First-principles data

With Eliashberg theory (on r²SCAN's linear response, with PBEsol's spin-orbit correction), we obtain for HfNbB4 [Immm] an electronic heat capacity coefficient calculated with r2SCAN, after any correction for spin-orbit interaction of 4.80 mJ/(mol K²), a superconducting transition temperature from anisotropic Eliashberg theory in r2SCAN, including any correction for spin-orbit coupling of 0.7 K, a λ of 0.40, a r2SCAN-based isotropic Migdal–Eliashberg critical temperature corrected for spin-orbit interaction where applicable of 0.6 K, a clean-limit London penetration depth (r2SCAN, with any spin-orbit correction) of 35 nm and a ξ_clean (r²SCAN, incl. spin-orbit coupling correction, if any) of 1300 nm. Calculations on the (11-3) facet of Pr2NiTiO6 [P2_1/c] with r²SCAN+U yield an E_surf of 1.32 J/m^2. Calculations on the (100) facet of ZnSc2O4 [C2/m] with r2SCAN yield an E_surf of 0.64 J/m^2. With r2SCAN, we obtain for Y4AsS3 [I4/mmm] a volume of 22.0 Å3/atom. Calculations on KGdCuO3 [Immm] with r²SCAN+U yield an enthalpy of formation of -2.15 eV/atom. With perturbation theory (r²SCAN), we obtain for LiInTeS [I2_12_12_1] a clamped-ion permittivity ε_∞ used for AMSET transport calculations of 5.8. With r2SCAN, we obtain for PrCoSb2 [P4/nmm] a theoretical density of 7.64 g/cc, an energy relative to the most stable decomposition products of 88 meV/atom and a DOS at E_F of 0.39 per eV per atom. Calculations on Y2ScN3 [P-3m1] with r²SCAN+rVV10 yield a maximum directional lattice thermal conductivity at room temperature from the Boltzmann transport equation with r2SCAN of 13.63 W/(m K). With HSE06, we obtain for AgMg2InS4 [I-42m] a theoretical E_g (direct) of 2.84 eV, a theoretical density of 3.50 g/cc and an energy relative to the most stable decomposition products of 9 meV/atom. With r²SCAN+rVV10, we obtain for ZnBeSe2 [I-42d] a magnetization M of 0.00 μB/atom. Calculations on gamma-nickel with r2SCAN yield a hyperbolic window width ΔE of 0.00 eV, a C*_ab of 3, a lightness in CIE L*a*b* colour space of 87, a red–green coordinate a* of -2, a CIELAB yellow-blue coordinate b* of -2 and a minimum principal-axis plasma energy ħω_p,min of 7.79 eV. With r²SCAN+rVV10, we obtain for ordered Cd0.8Zn0.2Te [R3m] an enthalpy of formation of -0.51 eV/atom. With r2SCAN, we obtain for the (010) surface of Cd2SiO5 [Imm2] an E_surf of 0.82 J/m^2. With r²SCAN+D4, we obtain for Y3GeN2 [P6_3/mmc] a magnetization M of 0.00 μB/atom. With r²SCAN+rVV10, we obtain for Li2BeI4 [I-42m] a lattice thermal conductivity along the a axis at room temperature from the Boltzmann transport equation with r2SCAN of 0.86 W/(m K), a BTE-calculated b-direction phonon thermal conductivity κ_ph at room temperature in r2SCAN of 0.86 W/(m K), a c-axis κ_lat at room temperature from first-principles Boltzmann transport (r²SCAN) of 1.33 W/(m K), a phonon mean-free-path at a normalised accumulated thermal conductivity of 0.5 at room temperature (Peierls–Boltzmann equation, r²SCAN) of 11.2 nm, a Tr(κ_L)/3 of the isotopically pure material at room temperature (BTE, r2SCAN functional) of 1.02 W/(m K) and a Γ_4ph/Γ_total of heat-carrying phonons at room temperature (r2SCAN, BTE) of 20.7 %. Calculations on Dy2NiAs2 [P6_3/mmc] with anisotropic Eliashberg theory in r²SCAN yield a superconducting transition temperature from anisotropic Eliashberg theory in r2SCAN, including any correction for spin-orbit coupling of 0.0 K.